First-principles data

## NiMnBaSbAs (space group C2221)
PBEsol results
density ρ: 6.819 g/cm3
average distance from each atom to its closest neighbor: 2.618 Å
lattice parameter a: 6.188 Å
unit cell dimension b: 12.01 Å
c-axis length: 5.868 Å
avg. distance from As to its 4 NNs: 2.379 Å

## YHCl2 (space group P63/mmc)
rVV10 results
density ρ: 3.391 g/cm3
average distance from each atom to its closest neighbor: 2.486 Å
lattice parameter a: 3.761 Å
c-axis length: 12.86 Å
mean bond length between the Y site and its 3 nearest neighbours: 2.171 Å

## GaYSi2O7 (space group C2)
r2SCAN results
density ρ: 4.339 g/cm3
average distance from each atom to its closest neighbor: 1.706 Å
lattice parameter a: 6.582 Å
unit cell dimension b: 8.386 Å
c-axis length: 4.605 Å
lattice angle β of the conventional cell: 100.3 degrees

## HgMgNaSb (space group F-43m)
r2SCAN results
density ρ: 6.408 g/cm3
average distance from each atom to its closest neighbor: 3.145 Å
lattice parameter a: 7.263 Å
mean bond length between the Mg site and its 8 nearest neighbours: 3.145 Å

## Mg3YCa2 (space group P4/mmm)
r2SCAN results
density ρ: 2.228 g/cm3
average distance from each atom to its closest neighbor: 3.374 Å
lattice parameter a: 3.883 Å
c-axis length: 11.96 Å
avg. 1NN shell distance (Mg site): 3.561 Å

## ordered Cs0.5K0.5C4N3 (space group Cm)
r2SCAN results
density ρ: 1.784 g/cm3
average distance from each atom to its closest neighbor: 1.425 Å
lattice parameter a: 11.46 Å
unit cell dimension b: 14.60 Å
lattice angle β of the conventional cell: 106.4 degrees
avg. distance from Cs to its 7 NNs: 3.271 Å

## strontium metatantalate (SrTa2O6) (space group Pbam)
HSE06 results
density ρ: 7.513 g/cm3
average distance from each atom to its closest neighbor: 1.988 Å
lattice parameter a: 5.792 Å
unit cell dimension b: 10.75 Å
c-axis length: 3.874 Å
avg. distance from Sr to its 10 NNs: 2.789 Å

## ordered Ti0.75Zr0.25C (space group P-6m2)
r2SCAN results
density ρ: 5.428 g/cm3
average distance from each atom to its closest neighbor: 2.180 Å
lattice parameter a: 3.212 Å
c-axis length: 9.687 Å
mean bond length between the Ti site and its 6 nearest neighbours: 2.177 Å

## Ti3NbC2 (space group Pm)
r2SCAN results
density ρ: 5.372 g/cm3
average distance from each atom to its closest neighbor: 2.113 Å
lattice parameter a: 5.161 Å
unit cell dimension b: 3.099 Å
c-axis length: 5.356 Å
lattice angle β of the conventional cell: 109.9 degrees

## GaIr2Mo (space group P4/mmm)
PBEsol results
density ρ: 16.16 g/cm3
average distance from each atom to its closest neighbor: 2.652 Å
lattice parameter a: 2.814 Å
c-axis length: 7.141 Å
mean bond length between the Mo site and its 12 nearest neighbours: 2.750 Å

## NiAuFe (space group I4mm)
PBEsol results
density ρ: 13.24 g/cm3
average distance from each atom to its closest neighbor: 2.519 Å
lattice parameter a: 2.689 Å
c-axis length: 10.80 Å
mean bond length between the Au site and its 12 nearest neighbours: 2.708 Å

## GaTiHfC (space group P-3m1)
r2SCAN results
density ρ: 8.544 g/cm3
average distance from each atom to its closest neighbor: 2.351 Å
lattice parameter a: 3.184 Å
c-axis length: 13.64 Å
mean bond length between the Ti site and its 3 nearest neighbours: 2.149 Å

## CoMnZrGe (space group F-43m), (001) biaxial strain, ε = +1.5%
HSE06 results
density ρ: 8.424 g/cm3
average distance from each atom to its closest neighbor: 2.610 Å
minimum distance from Zr to its nearest neighbors: 2.610 Å
first-shell Zr bond distance (max.): 2.610 Å
out-of-plane strain ε_⊥ for the (001) orientation: -0.916 %

## SnAu6Sb (space group Fm-3m)
r2SCAN results
density ρ: 15.32 g/cm3
average distance from each atom to its closest neighbor: 3.009 Å
lattice parameter a: 8.511 Å
mean bond length between the Au site and its 12 nearest neighbours: 3.009 Å

## Ba2Ca2BiTe2Br (space group I4/mmm)
HSE06 results
density ρ: 4.792 g/cm3
average distance from each atom to its closest neighbor: 3.277 Å
lattice parameter a: 6.692 Å
c-axis length: 13.91 Å
avg. distance from Ba to its 6 NNs: 3.390 Å
avg. distance from Ca to its 6 NNs: 3.401 Å

## CuMgBa (space group P4/nmm)
r2SCAN results
density ρ: 4.106 g/cm3
average distance from each atom to its closest neighbor: 2.952 Å
lattice parameter a: 4.356 Å
c-axis length: 9.597 Å
mean bond length between the Cu site and its 4 nearest neighbours: 2.734 Å